Simulation summary

| formula | space group | method | formation energy [eV per atom] |
|---|---|---|---|
| ZrAu2 | I4/mmm | r2SCAN+rVV10 | -0.64 |
| CuGaCl4 | P-42c | DFT-r2SCAN | -1.11 |